Simulation summary

Compound	Space group	Theory	Result
Ba2Zn2SiSn	P-6m2	vdW-DF	stiffness matrix element C33 55.13 GPa; stiffness matrix element C44 24.49 GPa; ν_VRH 0.212; speed of sound (longitudinal, polycrystalline) 3.774 km/s; polycrystalline shear wave velocity 2.283 km/s; θ_D from the mean sound velocity 237.7 K
IrCu3Ag2	P-3m1	HSE06	stiffness matrix element C33 211.1 GPa; stiffness matrix element C44 37.59 GPa; ν_VRH 0.335; speed of sound (longitudinal, polycrystalline) 4.252 km/s; polycrystalline shear wave velocity 2.118 km/s; θ_D from the mean sound velocity 291.8 K
Ni3Ga2Zn	P-3m1	GGA-PBEsol	stiffness matrix element C33 315.8 GPa; stiffness matrix element C44 41.64 GPa; polarization-averaged intraband plasma energy 6.927 eV; basal-plane Drude plasma energy ħω_p 6.968 eV; Drude plasma energy ħω_p along the c axis 6.844 eV; direction-averaged ρλ 6.978 10⁻¹⁶ Ω m²
kesterite Ag2ZnSiS4	-	GGA-PBEsol	stiffness matrix element C33 86.28 GPa; stiffness matrix element C44 24.80 GPa; maximum zone-centre vibrational frequency of the computational cell 486.0 cm^-1; ν_VRH 0.369; speed of sound (longitudinal, polycrystalline) 4.756 km/s; polycrystalline shear wave velocity 2.163 km/s
RbInO2	R-3m	GGA-PBEsol	stiffness matrix element C33 171.6 GPa; stiffness matrix element C44 39.15 GPa; ν_VRH 0.283; speed of sound (longitudinal, polycrystalline) 5.037 km/s; polycrystalline shear wave velocity 2.771 km/s; θ_D from the mean sound velocity 370.5 K
Mg2PdAg	P4/mmm	r²SCAN	stiffness matrix element C33 96.68 GPa; stiffness matrix element C44 56.94 GPa; ν_VRH 0.332; speed of sound (longitudinal, polycrystalline) 4.424 km/s; polycrystalline shear wave velocity 2.220 km/s; θ_D from the mean sound velocity 289.3 K
HfRuIrSi2	I-4m2	GGA-PBEsol	stiffness matrix element C33 386.9 GPa; stiffness matrix element C44 76.24 GPa; ν_VRH 0.309; speed of sound (longitudinal, polycrystalline) 5.505 km/s; polycrystalline shear wave velocity 2.895 km/s; θ_D from the mean sound velocity 389.3 K
CaPtAu2	P4/mmm	HSE06	stiffness matrix element C33 150.7 GPa; stiffness matrix element C44 55.69 GPa; ν_VRH 0.347; speed of sound (longitudinal, polycrystalline) 3.376 km/s; polycrystalline shear wave velocity 1.633 km/s; θ_D from the mean sound velocity 207.2 K
Nb2PbC	P63/mmc	HSE06	stiffness matrix element C33 240.5 GPa; stiffness matrix element C44 87.24 GPa; ν_VRH 0.298; speed of sound (longitudinal, polycrystalline) 5.088 km/s; polycrystalline shear wave velocity 2.732 km/s; θ_D from the mean sound velocity 358.4 K
MgLaCu2P2	P-3m1	HSE06	stiffness matrix element C33 100.5 GPa; stiffness matrix element C44 28.08 GPa; ν_VRH 0.309; speed of sound (longitudinal, polycrystalline) 5.032 km/s; polycrystalline shear wave velocity 2.643 km/s; θ_D from the mean sound velocity 338.8 K
ordered Ga0.2Sc0.8N	I-4	HISS	stiffness matrix element C33 201.7 GPa; stiffness matrix element C44 87.58 GPa; maximum zone-centre vibrational frequency of the computational cell 640.1 cm^-1; ν_VRH 0.349; speed of sound (longitudinal, polycrystalline) 7.859 km/s; polycrystalline shear wave velocity 3.786 km/s
SnSiC	P-3m1	r²SCAN	stiffness matrix element C33 248.8 GPa; stiffness matrix element C44 44.31 GPa; ν_VRH 0.236; speed of sound (longitudinal, polycrystalline) 6.161 km/s; polycrystalline shear wave velocity 3.622 km/s; θ_D from the mean sound velocity 457.2 K
ordered Mg0.25Hg0.75S	P-4m2	GGA-PBEsol	stiffness matrix element C33 67.54 GPa; stiffness matrix element C44 24.52 GPa; ν_VRH 0.374; speed of sound (longitudinal, polycrystalline) 3.578 km/s; polycrystalline shear wave velocity 1.603 km/s; θ_D from the mean sound velocity 184.9 K
CdMoN2	P63mc	r²SCAN	stiffness matrix element C33 421.5 GPa; stiffness matrix element C44 45.00 GPa; ν_VRH 0.307; speed of sound (longitudinal, polycrystalline) 6.274 km/s; polycrystalline shear wave velocity 3.308 km/s; θ_D from the mean sound velocity 482.1 K
Ca3As2	P-3m1	GGA-PBEsol	stiffness matrix element C33 27.76 GPa; stiffness matrix element C44 35.10 GPa; ν_VRH 0.300; speed of sound (longitudinal, polycrystalline) 4.018 km/s; polycrystalline shear wave velocity 2.149 km/s; θ_D from the mean sound velocity 237.8 K
KGaAsH	P3m1	GGA-PBEsol	stiffness matrix element C33 35.54 GPa; stiffness matrix element C44 21.24 GPa; ν_VRH 0.226; speed of sound (longitudinal, polycrystalline) 4.188 km/s; polycrystalline shear wave velocity 2.493 km/s; θ_D from the mean sound velocity 298.6 K